Calculations on a surface Rh atom (bonded to H and 9 Rh, and to C and Pt of the adsorbate; 0.1 Å above the adsorbate-free surface's top heavy atom) beside intact adsorbed Pt(MeCp)Me3 on adsorbate-free Rh (111) facet (coverage 1.01 per nm²) with PBEsol ΔSCF on r2SCAN+rVV10 geometries (remark: its lab check passed, but had no case like this; partly dissociated, with a bond stretched by over 18%) yield a Rh 3d5/2 BE (vs. E<sub>F</sub>, one-point calibration to experiment) of 307.12 eV and a Rh 3d5/2 chemical shift referenced to the substrate's own Rh 3d5/2 line of -0.09 eV.